At the r²SCAN level, an O atom (bonded to 2 In, 1 Ga and 1 Zn; 2.87 Å from the defect) at interstitial H (charge -1; as a hydroxyl; nearest metals Ga at 2.2 Å, Zn at 2.2 Å, Ga at 2.5 Å, Zn at 2.6 Å and In at 3.1 Å) in amorphous In-Ga-Zn oxide (In:Ga:Zn = 4:2:3) (remark: such values missed their lab check; a learned potential made the glass; metals trap two of the electrons, and in HSE06 such forms are almost never as stable as charge +1; includes a lasting rearrangement of the glass) shows a C_Q (e²qQ/h) of ¹⁷O of 2.12 MHz and an asymmetry ηQ of the quadrupole coupling tensor of 0.12.
At the r²SCAN level, an O atom (bonded to 1 Ga and 2 Zn; 2.98 Å from the defect) at interstitial H (charge +1; as a hydroxyl; nearest metals Zn at 2.3 Å, Zn at 2.4 Å, Zn at 2.5 Å, Zn at 2.7 Å and Zn at 3.0 Å) in amorphous Ga-Zn oxide (Ga:Zn = 1:5) (remark: not checked against measurements; a learned potential made the glass; without the cell's charged background, about 0.2 eV higher per unit of positive charge; with the core hole its sign may differ) shows an initial-state chemical shift of the O 1s binding energy from its mean in the defect-free film of -0.14 eV and an O 1s binding energy shift without final-state effects, relative to the same atom in the absence of the defect of 0.08 eV.